Calculated properties

crystal; space group; theory; result
Hf4ZnInN2; P-6m2; SevenNet-0 (machine-learned potential); "G_Hill 51.30 GPa; E_Hill 137.2 GPa; elastic stiffness constant C11 225.0 GPa; elastic stiffness constant C12 99.36 GPa; elastic stiffness constant C13 110.8 GPa; elastic stiffness constant C33 179.3 GPa"
Zr6In2N; Fm-3m; GGA-PBEsol; bulk modulus B0 123 GPa